Relaxed structures from a DFT study of one F atom on free-standing graphene with a six-atom hole (one ring) whose 6 rim atoms each carry one F

They can include metastable forms, forms that only their symmetry keeps from distorting, and reference structures, such as a clean host or a free molecule. Many lattices were held, and may come from another functional. Learned potentials proposed many of the starting structures, and made any amorphous part.

A sheet (66 C and 7 F atoms, net moment 1 μB), relaxed in r2SCAN+rVV10:
73
Lattice="14.7365 0 0 -7.3683 12.7622 0 0 0 14" pbc="T T F"
F 1.48 0.812 5.671
F 13.256 0.813 5.664
F 7.368 10.973 6.117
C 2.543 1.451 6.19
C 12.191 1.451 6.184
C -0.001 5.67 6.242
C -0.001 7.087 6.217
C -1.228 7.793 6.236
C 1.226 7.793 6.235
C -1.225 9.208 6.24
C 1.223 9.208 6.238
C -0.001 9.919 6.21
C -0.001 11.341 6.247
C -1.229 4.964 6.269
C 1.226 4.964 6.27
C -2.462 5.671 6.315
C 2.459 5.671 6.315
C -2.457 7.085 6.306
C 2.455 7.084 6.305
C -2.45 9.916 6.34
C 2.447 9.916 6.336
C -2.441 11.331 6.332
C 2.438 11.331 6.327
C -1.222 12.052 6.302
C 1.219 12.052 6.298
C 3.703 0.712 6.408
C 6.146 0.706 6.422
C 8.588 0.706 6.418
C 11.032 0.712 6.401
C 2.466 2.831 6.377
C 12.268 2.831 6.373
C -1.229 3.552 6.394
C 1.226 3.551 6.396
C 3.682 4.963 6.448
C 11.052 4.963 6.446
C -3.682 7.795 6.441
C 3.679 7.794 6.439
C 4.923 1.424 6.469
C 7.367 1.419 6.457
C 9.811 1.424 6.463
C 4.917 2.84 6.487
C 7.367 2.84 6.515
C 9.817 2.84 6.483
C 3.69 3.543 6.467
C 11.044 3.543 6.463
C 6.144 3.553 6.524
C 8.59 3.553 6.522
C 4.905 5.671 6.528
C 9.829 5.671 6.528
C -3.67 9.213 6.486
C 3.668 9.212 6.482
C -3.655 12.039 6.495
C 3.652 12.039 6.487
C -0.001 2.94 6.645
C 6.139 4.966 6.568
C 8.596 4.966 6.567
C 7.367 5.683 6.612
C 4.898 7.085 6.557
C 9.836 7.085 6.559
C 7.367 7.09 6.692
C 6.123 7.799 6.706
C 8.611 7.8 6.708
C 6.091 9.185 6.846
C 8.643 9.185 6.849
C -4.882 9.916 6.767
C 4.88 9.915 6.761
C -4.767 11.319 6.899
C 4.765 11.319 6.891
C 7.367 9.919 7.032
F -0.002 1.755 7.278
F -5.722 12.025 7.518
F 5.718 12.025 7.513
F 7.365 10.431 8.336

A sheet (66 C and 7 F atoms, net moment 1 μB), relaxed in r2SCAN+rVV10:
73
Lattice="14.7365 0 0 -7.3683 12.7622 0 0 0 14" pbc="T T F"
F 7.366 11.048 5.53
F 1.456 0.874 5.591
F 13.279 0.872 5.595
C 7.366 9.828 6.095
C 2.524 1.464 6.151
C 12.21 1.464 6.153
C -2.462 7.089 6.243
C 2.459 7.09 6.242
C -1.23 7.797 6.211
C 1.227 7.797 6.21
C -3.678 9.213 6.226
C -1.226 9.21 6.178
C 1.223 9.21 6.177
C 3.675 9.213 6.225
C -2.454 9.922 6.196
C -0.001 9.922 6.167
C 2.451 9.922 6.196
C -2.454 11.338 6.22
C -0.001 11.345 6.197
C 2.451 11.338 6.22
C -1.228 12.055 6.242
C 1.225 12.055 6.242
C 3.682 0.717 6.338
C 11.052 0.717 6.339
C -2.466 5.676 6.313
C 2.463 5.676 6.313
C -0.001 7.084 6.258
C -3.687 7.794 6.259
C 3.684 7.794 6.258
C 6.14 9.204 6.314
C 8.593 9.204 6.314
C -4.902 9.919 6.344
C 4.898 9.918 6.344
C 6.14 0.708 6.365
C 8.594 0.708 6.366
C 4.914 1.424 6.411
C 7.367 1.416 6.401
C 9.82 1.424 6.412
C 4.913 2.84 6.418
C 7.367 2.837 6.443
C 9.821 2.839 6.421
C 12.283 2.85 6.376
C 2.451 2.851 6.375
C 6.142 3.547 6.44
C 8.591 3.547 6.441
C 3.691 3.553 6.409
C 11.043 3.553 6.411
C -1.239 4.967 6.396
C 1.237 4.968 6.396
C 3.687 4.969 6.391
C 6.141 4.962 6.445
C 8.593 4.962 6.446
C 11.048 4.969 6.393
C -0.001 5.68 6.382
C 4.915 5.675 6.415
C 7.367 5.667 6.444
C 9.819 5.675 6.417
C 4.91 7.087 6.377
C 7.367 7.084 6.424
C 9.824 7.088 6.378
C 6.141 7.791 6.406
C 8.592 7.791 6.406
C -3.679 12.043 6.351
C 3.676 12.043 6.351
C -1.251 3.572 6.523
C 1.249 3.573 6.523
C -4.823 11.287 6.591
C 4.82 11.287 6.591
C -0.001 3.024 7.132
F -5.866 11.88 7.198
F 5.863 11.879 7.199
F 0 1.689 7.352
F -0.001 3.548 8.47

A sheet (66 C and 7 F atoms, net moment 0.7 μB), relaxed in r2SCAN+rVV10:
73
Lattice="14.7365 0 0 -7.3683 12.7622 0 0 0 14" pbc="T T F"
F 1.524 0.885 5.041
F 13.213 0.883 5.045
F 7.366 10.997 5.043
C 2.55 1.476 5.673
C 12.183 1.475 5.673
C 7.366 9.814 5.677
C -0.003 5.678 5.836
C -0.002 7.096 5.804
C -1.23 7.801 5.805
C 1.224 7.801 5.799
C -1.227 9.216 5.804
C 1.222 9.215 5.799
C -2.455 9.925 5.833
C -0.004 9.926 5.799
C 2.449 9.925 5.828
C 3.694 0.719 5.923
C 11.039 0.719 5.922
C 2.468 2.844 5.924
C 12.265 2.842 5.928
C -1.229 3.558 5.947
C 1.225 3.558 5.942
C -1.229 4.971 5.863
C 1.224 4.971 5.858
C -2.463 5.675 5.909
C 2.458 5.676 5.902
C -2.46 7.089 5.862
C 2.456 7.09 5.853
C -3.688 7.796 5.912
C 3.681 7.795 5.9
C -3.68 9.216 5.863
C 3.675 9.215 5.853
C 6.139 9.202 5.926
C 8.592 9.202 5.931
C -4.905 9.923 5.95
C 4.899 9.921 5.938
C -2.454 11.34 5.857
C -0.002 11.348 5.851
C 2.448 11.34 5.852
C -3.679 12.048 5.943
C 3.672 12.047 5.937
C -1.227 12.057 5.9
C 1.221 12.057 5.897
C 6.142 0.707 6.044
C 8.591 0.706 6.042
C 3.681 4.969 6.045
C 4.905 7.089 6.046
C 4.915 1.424 6.065
C 7.365 1.415 6.104
C 9.817 1.424 6.068
C 4.914 2.839 6.106
C 9.819 2.839 6.114
C 3.689 3.548 6.066
C 11.043 3.548 6.074
C 11.052 4.968 6.054
C 4.907 5.675 6.106
C 9.825 5.675 6.114
C 7.366 7.086 6.113
C 9.827 7.089 6.056
C 6.139 7.793 6.069
C 8.592 7.793 6.075
C 4.831 11.299 6.146
C 7.367 2.837 6.166
C -0.001 2.928 6.153
C 6.141 3.548 6.162
C 8.59 3.548 6.166
C 6.139 4.963 6.168
C 8.594 4.963 6.172
C 7.365 5.669 6.167
C -4.838 11.302 6.154
F 0 1.705 6.687
F -5.9 11.917 6.68
F 5.889 11.91 6.681
F -7.285 12.7 8.959

A sheet (66 C and 6 F atoms), relaxed in r2SCAN+rVV10:
72
Lattice="14.7365 0 0 -7.3683 12.7622 0 0 0 14" pbc="T T F"
F 1.498 0.863 6.172
F 13.237 0.863 6.172
F 7.367 11.035 6.183
C 2.545 1.47 6.76
C 12.189 1.469 6.759
C -0.001 5.676 6.846
C -0.001 7.095 6.804
C -1.228 7.8 6.803
C 1.225 7.8 6.803
C -1.225 9.215 6.807
C 1.222 9.215 6.806
C 7.367 9.822 6.766
C -0.001 9.925 6.804
C 2.451 9.924 6.85
C -1.228 4.971 6.881
C 1.225 4.971 6.881
C -2.463 5.674 6.918
C 2.46 5.674 6.918
C -2.461 7.088 6.863
C 2.458 7.088 6.862
C -3.686 7.794 6.92
C 3.684 7.794 6.92
C -3.678 9.215 6.887
C 3.675 9.215 6.886
C -2.454 9.924 6.851
C -2.452 11.339 6.886
C -0.001 11.348 6.864
C 2.449 11.339 6.886
C -1.225 12.057 6.921
C 1.222 12.057 6.92
C 3.695 0.717 6.99
C 11.04 0.717 6.989
C 2.468 2.841 6.986
C 12.267 2.841 6.986
C -1.228 3.559 7
C 1.225 3.559 7
C 6.14 9.203 6.993
C 8.593 9.203 6.993
C -4.901 9.921 7.008
C 4.898 9.921 7.007
C -3.674 12.045 7.007
C 3.671 12.045 7.006
C 6.144 0.706 7.071
C 8.59 0.706 7.07
C 4.917 1.424 7.107
C 7.367 1.415 7.126
C 9.817 1.424 7.106
C 4.915 2.838 7.141
C 9.82 2.838 7.141
C 3.691 3.547 7.105
C 11.044 3.547 7.104
C 3.682 4.969 7.069
C 11.052 4.969 7.068
C 4.908 5.674 7.125
C 9.826 5.674 7.126
C 4.906 7.088 7.07
C 7.367 7.086 7.142
C 9.828 7.088 7.07
C 6.141 7.791 7.107
C 8.593 7.792 7.107
C 7.367 2.838 7.185
C -0.001 2.94 7.229
C 6.144 3.548 7.183
C 8.59 3.548 7.183
C 6.14 4.962 7.186
C 8.594 4.962 7.185
C 7.367 5.667 7.184
C -4.823 11.293 7.238
C 4.82 11.292 7.237
F -0.001 1.73 7.818
F -5.869 11.898 7.828
F 5.866 11.898 7.828
